Simulation summary

Q: What does r²SCAN on PBEsol geometries give for a random distribution of Hf on the Ta sublattice of tantalum (space group Im$\bar{3}$m) (c = 12.0/100 per lattice site)?
A: The approximate percentage of the projected density of states at E$_{F}$ on Ta atoms is 90 % and the approximate percentage of the projected density of states at E$_{F}$ on Hf atoms is 10 %.

Q: What does r²SCAN on PBEsol geometries give for a random distribution of Pt on the Ni sublattice of nickel monoaluminide (space group Pm$\bar{3}$m) (6.1 defects per 100 lattice sites, i.e. 12% of the Ni sublattice)?
A: The approximate percentage of the projected density of states at E$_{F}$ on Ni atoms is 83 %, the approximate percentage of the projected density of states at E$_{F}$ on Al atoms is 9 % and the approximate percentage of the projected density of states at E$_{F}$ on Pt atoms is 9 %.